| Crystal | Space group | System | Functional | Result |
|---|---|---|---|---|
| ReWS3Se | P3m1, #156 | - | r2SCAN+D3(BJ)-ATM | density of states within about 0.4 eV of the Fermi level 0.378 states/eV per atom; spin polarisation near the Fermi level 29.89 %; largest spin moment on one atom 0.497 μB |
| molybdenum tetraboride | Pnnm, #58 | in the CrB4 lattice | r2SCAN | density of states within about 0.4 eV of the Fermi level 0.067 states/eV per atom |
| C14 Mn2Ti | - | (0001)-plane biaxial strain: -2.25%, cell clamped out of plane | PBEsol | density of states within about 0.4 eV of the Fermi level 1.226 states/eV per atom; energy relative to the unstrained cell 23.46 meV/atom; mean in-plane stress, positive in tension -13.80 GPa |
| Re3O4 | R-3m | - | PBE | density of states within about 0.4 eV of the Fermi level 0.447 states/eV per atom |